DFT results

We ran r2SCAN+U on triclinic V₄O₇F₅ (P1, No. 1) and found that its elastic modulus c24 is -9.1 GPa, its elastic modulus c25 is -2.2 GPa, its elastic modulus c26 is 2.2 GPa, its elastic modulus c34 is -5.8 GPa, its elastic modulus c35 is -1.6 GPa and its elastic modulus c36 is -1.4 GPa.
We ran DFT (r2SCAN) on Sr2YF8 (P-1) and found that its elastic modulus c11 is 131 GPa, its elastic modulus c12 is 50.0 GPa, its elastic modulus c13 is 57.7 GPa, its elastic modulus c22 is 120 GPa, its elastic modulus c23 is 44.8 GPa and its elastic modulus c33 is 63.2 GPa.
When PdAg5 (Cmmm) is calculated with DFT (r2SCAN), the elastic modulus c11 is 140 GPa, the elastic modulus c12 is 104 GPa, the elastic modulus c13 is 98.7 GPa, the elastic modulus c22 is 138 GPa, the elastic modulus c23 is 103 GPa and the elastic modulus c33 is 140 GPa.
When PtCuAl4 (P4/mmm) is calculated with DFT (r2SCAN), the elastic modulus c11 is 190 GPa, the elastic modulus c12 is 73.3 GPa, the elastic modulus c13 is 93.7 GPa, the elastic modulus c33 is 186 GPa, the elastic modulus c44 is 59.9 GPa and the elastic modulus c66 is 45.6 GPa.
We ran DFT (r2SCAN) on monoclinic Sr₂Bi₂O₂S₃ (C2/m, No. 12) and found that its elastic modulus c46 is 0.5 GPa.
When HoIn3 (Pm-3m) is calculated with DFT (r2SCAN), the elastic modulus c11 is 96.0 GPa, the elastic modulus c12 is 45.8 GPa and the elastic modulus c44 is 28.6 GPa.
We ran DFT (r2SCAN) on Cu2CdSiSe3S (Cm) and found that its elastic modulus c11 is 115 GPa, its elastic modulus c12 is 40.3 GPa, its elastic modulus c13 is 58.8 GPa, its elastic modulus c22 is 120 GPa, its elastic modulus c23 is 57.5 GPa and its elastic modulus c33 is 86.8 GPa.
We ran DFT (r2SCAN) on CaWO4 (I41/a) and found that its elastic modulus c16 is -18.6 GPa.
We ran DFT (r2SCAN) on TaBO4 (I41/amd) and found that its elastic modulus c11 is 600 GPa, its elastic modulus c12 is 43.1 GPa, its elastic modulus c13 is 195 GPa, its elastic modulus c33 is 670 GPa, its elastic modulus c44 is 171 GPa and its elastic modulus c66 is 93.0 GPa.
We ran DFT (r2SCAN) on Pt5In2S6 (P21/c) and found that its elastic modulus c44 is 12.7 GPa, its elastic modulus c55 is 18.1 GPa, its elastic modulus c66 is 39.3 GPa, its elastic modulus c15 is -0.1 GPa, its elastic modulus c25 is 5.0 GPa and its elastic modulus c35 is -9.9 GPa.
We ran r2SCAN+rVV10 on Ga2TeSeS (Cc) and found that its elastic modulus c11 is 62.9 GPa, its elastic modulus c12 is 18.0 GPa, its elastic modulus c13 is 12.0 GPa, its elastic modulus c22 is 52.8 GPa, its elastic modulus c23 is 18.5 GPa and its elastic modulus c33 is 87.5 GPa.
When tetragonal ordered NaIn₀.₅Al₀.₅S₂ (I4̄, No. 82) is calculated with r2SCAN+rVV10, the elastic modulus c16 is 0.0 GPa.
We ran r2SCAN+rVV10 on Y4N3 (R-3m) and found that its elastic modulus c11 is 258 GPa, its elastic modulus c12 is 67.8 GPa, its elastic modulus c13 is 48.3 GPa, its elastic modulus c33 is 215 GPa, its elastic modulus c44 is 36.8 GPa and its elastic modulus c14 is 6.3 GPa.
When triclinic BaFeBP₂O₉ (P1̄, No. 2) is calculated with r2SCAN+U, the elastic modulus c44 is 62.8 GPa, the elastic modulus c55 is 53.6 GPa, the elastic modulus c66 is 52.2 GPa, the elastic modulus c14 is -8.6 GPa, the elastic modulus c15 is -4.7 GPa and the elastic modulus c16 is -3.4 GPa.
We ran DFT (r2SCAN) on tetragonal LuTiGe (P4/nmm, No. 129) and found that its elastic modulus c11 is 155 GPa, its elastic modulus c12 is 87.8 GPa, its elastic modulus c13 is 52.6 GPa, its elastic modulus c33 is 200 GPa, its elastic modulus c44 is 65.5 GPa and its elastic modulus c66 is 105 GPa.
When cubic terbium dodecaboride (TbB₁₂) (Fm3̄m, No. 225) is calculated with DFT (r2SCAN), the elastic modulus c11 is 448 GPa, the elastic modulus c12 is 113 GPa and the elastic modulus c44 is 251 GPa.